DFT results

r2SCAN+rVV10 predicts that yttrium indium arsenide (Y2InAs) [Cmcm] has a bulk resistivity times mean free path along the axis where the product is largest of 76.8 ×10⁻¹⁶ Ω m².